DFT results

MACE-MPA-0 (machine-learned potential) run on ZrTiH4 in C2/m, -1% biaxial strain in the (001) plane (remark: doubtful) finished: mean atomic volume = 8.3 Å^3/atom